DFT results

| compound | symmetry | system | functional | bulk modulus B [GPa] | measured |
|---|---|---|---|---|---|
| LaLuO₃ | P3m1 | lattice parameters set to LaScO₃ values | GGA-PBEsol | 172 | - |
| MnFe₂Co₄Ni₅ | Pmm2 | - | MACE-MPA-0 (machine-learned potential) | 178 | - |
| Zn₆S₂Se₃Te | P3m1 | - | MACE-MPA-0 (machine-learned potential) | 56 | - |
| HgCaOSe | P3m1 | - | MACE-MPA-0 (machine-learned potential) | 51 | - |
| ordered In₀.₅Ga₀.₅P | R3m | lattice parameters set to InGaAs₂ values | r²SCAN | 44 | - |
| Cd₄GeSiO₈ | P3m1 | - | GGA-PBEsol | 108 | - |
| w-BN | P6₃mc | - | PET-OMAD-S (machine-learned potential) | 365 | bulk modulus 400 GPa (wurtzite, 300 K) |
| Pb₃Si₅ | Amm2 | - | GGA-PBEsol | 52 | - |
| RuCoNi | P3m1 | - | PET-OMat-S (machine-learned potential) | 202 | - |
| antiperovskite La₃PbC | - | - | PET-MAD-S 1.6 (machine-learned potential) | 65 | - |
| Ga₃P₂As | I-4m2 | - | LDA | 85 | - |
| ordered InP₀.₅Sb₀.₅ | P-4m2 | - | GGA-PBE | 46 | - |